Computed values

r2SCAN on HSE06 geometries gives an As(Si)-Mg(Si) pair in α-quartz SiO2 (P3_221, trigonal) (charge 0, spin 1/2, about C1 symmetry, nucleus: O with 2 Si at 1.61 to 1.62 Å, 2.62 Å from the atom with the most spin) (remark: HSE06, which gave the structure, may spread the hole too far; in a test radical the isotropic part was over 25% off the all-electron value) a ¹⁷O isotropic hyperfine coupling constant of -8.91 MHz and an anisotropic ¹⁷O hyperfine coupling constant b (A∥ = a + 2b) of -3.51 MHz.
r2SCAN on HSE06 geometries predicts that a Mn(Hf) center in m-HfO2 (charge +1, spin 2, about C1 symmetry, nucleus: O with 1 Mn at 1.86 Å and 2 Hf at 2.08 Å, 1.86 Å from the atom with the most spin) (remark: the ground state is unsure; in a test radical the isotropic part was over 25% off the all-electron value) has a ¹⁷O isotropic hyperfine coupling constant of -0.33 MHz and an anisotropic ¹⁷O hyperfine coupling constant b (A∥ = a + 2b) of 3.04 MHz.